First-principles data

| formula | symmetry | theory | remark | E_f [eV atom⁻¹] |
|---|---|---|---|---|
| CaAuBi | F-43m | DFT-LDA | doubtful: it includes the strain energy of another functional's geometry | -0.73 |
| Ti3Ni5 | P4/mmm | DFT (PBEsol) | - | -0.44 |
| Hg2Zn8S2Te7Se | C2 | DFT (r2SCAN) | - | -0.54 |
| MgZrRh intermetallic | P4/nmm, tetragonal | PET-OMAD-S (machine-learned potential) | - | -0.52 |
| Ba2RaAl3Si3H3 | R3 | hybrid DFT (HSE06) | - | -0.48 |
| ordered Hf0.5Ti0.5C | Pmmn, orthorhombic | DFT (PBEsol) | - | -0.90 |
| La2PdO2 | I4/mmm | mBEEF | doubtful: it includes the strain energy of another functional's geometry | -2.75 |
| W3Cr2 intermetallic | P4/mmm, tetragonal | PET-OMat-S (machine-learned potential) | - | 0.05 |
| hexagonal Pd2Ge | P-62m, hexagonal | DFT (PBEsol) | - | -0.58 |
| CaCu2GaGe | Imm2 | r2SCAN+SOC | doubtful: it includes the strain energy of another functional's geometry | -0.34 |
| strontium mercury oxide SrHgO2 | R-3m, rhombohedral | rSCAN | doubtful: it includes the strain energy of another functional's geometry | -1.85 |
| zirconium zinc carbide Zr2ZnC | Cmcm, orthorhombic | AM05 | doubtful: it includes the strain energy of another functional's geometry | -0.64 |
| Mg2TiSiN4 | Pmn21, orthorhombic | revTPSS | - | -1.20 |
| ordered Hf1.5Zr0.5Pt2AlBi | C2, monoclinic | PET-MAD-S 1.6 (machine-learned potential) | - | -0.94 |
| WPt3Cu2 | P4/mmm | DFT-LDA | - | -0.22 |
| Sc6Zr3SO2 | C2/m, monoclinic | DFT (r2SCAN) | - | -1.34 |
| ordered K0.5Na0.5TlCl4 | I-4, tetragonal | DFT (r2SCAN) | - | -1.33 |
| NbPd2 | I4/mmm | r2SCAN+D3(BJ) | - | -0.40 |
| Zr3Pd2Pt2As4 | Fmm2 | hybrid DFT (HSE06) | - | -0.98 |
| AgIn2Sn2 intermetallic | I4mm, tetragonal | PET-OMat-S (machine-learned potential) | - | 0.01 |
| ordered Hg0.5Zn0.5S0.25Te0.75 | Cm, monoclinic | DFT (r2SCAN) | - | -0.39 |
| titanium platinum germanide Ti6PtGe2 | P-62m, hexagonal | GAM | doubtful: it includes the strain energy of another functional's geometry | -0.48 |
| AgAuCu4Ga2Te8 | Imm2, orthorhombic | DFT (r2SCAN) | - | -0.19 |
| Mg2Zn2SnHg3Te8 | C2, monoclinic | PET-OMAD-S (machine-learned potential) | - | -0.33 |
| calcium iron nitride Ca3FeN3 | Cmcm, orthorhombic | PET-OMat-S (machine-learned potential) | - | -0.81 |
| Fe4Co4SiGe3 | Pm | vdW-DF-cx | doubtful: it includes the strain energy of another functional's geometry | -0.17 |
| Na4MoN2S2 | P-1, triclinic | hybrid DFT (HSE06) | - | -0.74 |
| Cu2GeSe2Te | Imm2 | SCAN+rVV10 | doubtful: it includes the strain energy of another functional's geometry | -0.19 |
| Hf2Zr2Ti3N7 | R3m | DFT-LDA | doubtful: it includes the strain energy of another functional's geometry | -2.37 |
| V3Al intermetallic | P4/mmm, tetragonal | DFT-LDA | doubtful: it includes the strain energy of another functional's geometry | -0.14 |
| BiGaO3 | R-3 | DFT (r2SCAN) | - | -1.64 |
| Mg3ZrPt2 intermetallic | Pmc21, orthorhombic | DFT (PBEsol) | - | -0.69 |